Computed values

Compound & Space group & System & Functional & Calculated electronic band gap [eV] & experimental value \\
\hline
TiW3 & P2/m & - & r²SCAN+D3(BJ)-ATM & 0.00 & - \\
Sc2SbBi & P63/mmc & (0001) biaxial strain, ε = +0.5% & WC & 0.00 & - \\
Be3Hg2ZnS6 & P3m1 & - & HSE06 & 1.33 & - \\
BeZnGe2As4 & I-42m & on the lattice of BeZnSn2As4 & HISS & 0.42 & - \\
MgGaScSe2Te2 & C2 & on the lattice of MgGaAlSe2Te2 & LMBJ & 1.59 & - \\
YScO3 & R3c & - & HSE06 & 6.26 & YScO3 (phase not stated): band gap = 5.8 eV (film, co-sputtered on Ge) \\
TaW3Ni2 & Fmm2 & - & LDA & 0.00 & - \\
Zr3SSe5 & P3m1 & at 2 GPa & TASK & 0.85 & - \\